Calculated properties

Crystal & Symmetry & Method & Energy of formation [eV per atom] \\
\hline
Ag2TeO2 & Pc & r2SCAN+rVV10 & -0.61 \\
α-BiFeO$_3$ & - & r2SCAN+rVV10 & -1.54 \\
Fe$_8$O$_9$(OH)$_6$ & No. 5 & HSE06+D3 & -1.51 \\
NbSiO$_4$ & No. 1 & r2SCAN+rVV10 & -2.90 \\
BiSc3Te6 & P2/m & r2SCAN+rVV10 & -1.12 \\
RbNbO$_3$ (rubidium niobium oxide) & No. 9 & r²SCAN & -2.69 \\
NdYSc$_2$O$_6$ (neodymium yttrium scandium oxide) & No. 11 & r²SCAN & -3.81 \\
HfSnN$_2$ (hafnium tin nitride) & No. 166 & r²SCAN & -0.70 \\
SrSc2O2 & P4/nmm & r²SCAN & -2.50 \\
AuRhS$_2$ (gold rhodium sulfide) & No. 166 & r²SCAN & -0.50 \\
BiCu(CO$_3$)$_2$ & No. 14 & r2SCAN+rVV10 & -1.27 \\
Mg$_2$VO$_3$ (magnesium vanadium oxide) & No. 70 & HSE & -2.70 \\
La4RuPt3 & Pmm2 & r²SCAN & -0.99 \\
Ga$_4$Si (gallium silicide) & No. 82 & r²SCAN & 0.28 \\
Li4Co4RuSi & P2/m & GGA-PBEsol & 0.14 \\
Y$_4$FeAs$_4$O & No. 166 & r2SCAN+rVV10 & -1.81 \\
Mg$_3$SeS$_2$ & No. 9 & r²SCAN & -1.58 \\
CoAl2Se4 & P21/m & r2SCAN+rVV10 & -0.79 \\
Sr$_2$ZnO$_2$(SeO$_4$) & No. 29 & r2SCAN+rVV10 & -2.07 \\
Hf$_4$Zr$_3$N (hafnium zirconium nitride) & No. 139 & r²SCAN & -0.44 \\
NbVN$_2$ (niobium vanadium nitride) & No. 194 & r²SCAN & -1.28 \\
Mg$_2$(BO$_3$)(OH) & No. 33 & r2SCAN+rVV10 & -2.57 \\
Pb$_2$ZrO$_5$ (lead zirconium oxide) & No. 14 & r2SCAN+rVV10 & -2.10 \\
YFeSi (yttrium iron silicide) & No. 129 & BEEF-vdW & -0.59 \\